{"formula": "θ-CuGa2", "sg": "P4/mmm", "xc": "r2SCAN meta-GGA", "real permittivity ε′ at 633 nm": -4.2, "imaginary part of the dielectric function at 633 nm": 33}
{"formula": "LaY2Pt9", "sg": "R-3m, rhombohedral", "xc": "r2SCAN meta-GGA", "real permittivity ε′ at 633 nm": -2.6, "imaginary part of the dielectric function at 633 nm": 28}